With RPBE//rev-vdW-DF2, we obtain for SiF2(a) → SiF(a) + F(a) on the Mo(110) facet (remark: not checked against measurements) a ΔE_rxn (species adsorbed separately) of -0.38 eV.
Calculations on the conversion of surface-bound Zn(C2H5) and RuF5 into surface-bound Zn(C2H5)F and RuF4 on Ru(0001) with r2SCAN+rVV10//rev-vdW-DF2 (remark: this method puts whole depositions too far uphill) yield a ΔE_rxn (species adsorbed separately) of -0.39 eV.